Computed values

harmonic transition-state theory on rev-vdW-DF2 predicts that the dissociation of adsorbed Ru(acac)3 into adsorbed Ru(CH$_{3}$C(O)CHC(CH$_{2}$)O)(acac)2 and adsorbed H on Ru(10-11) (acac: acetylacetonate) (remark: this method missed its lab check on barriers; close to its periodic image, so may depend on the cell's size) has a log10(k$_{1}$/s⁻¹), forward step, T = 200 °C of 12.5, a log10(k$_{1}$/s⁻¹), forward step, T = 300 °C of 12.6, a log10(k$_{1}$/s⁻¹), forward step, T = 400 °C of 12.6 and a log10 of the reverse rate constant in s⁻¹ at 300 °C, per site at unit coverages of 6.3.
harmonic transition-state theory on r2SCAN+rVV10//rev-vdW-DF2 predicts that the ligand dissociation step on Ir(100) (SiHOC(CF$_{3}$)(CHC(CF$_{3}$)(O))* → hfac* + SiH*) (hfac: hexafluoroacetylacetonate) (remark: the same calculation in rev-vdW-DF2 missed its lab check on barriers) has a log10(k$_{1}$/s⁻¹), forward step, T = 200 °C of 8.3, a log10(k$_{1}$/s⁻¹), forward step, T = 300 °C of 9.1, a log10(k$_{1}$/s⁻¹), forward step, T = 400 °C of 9.6 and a log10 of the reverse rate constant in s⁻¹ at 300 °C, per site at unit coverages of 1.8.